Simulation summary

Crystal, Case, Functional, Remark, Sublimation entropy at 298 K and 1 bar [J/(mol K)]
sublimation 1/3 Al3(OMe)3Cl6(s) → AlCCl2H3O(g), "molecular crystal in the P21/c structure, primitive cell of 4 formula units", rev-vdW-DF2, "this method missed its lab check on differences between like compounds; probably too high, as the crystal has no thermal expansion or disorder", 210
sublimation Al2(OSiMe3)2Cl4(s) → Al2(OSiMe3)2Cl4(g), "molecular crystal in the P21/c structure, primitive cell of 2 formula units", rev-vdW-DF2, "this method missed its lab check on differences between like compounds; probably too high, as the crystal has no thermal expansion or disorder", 237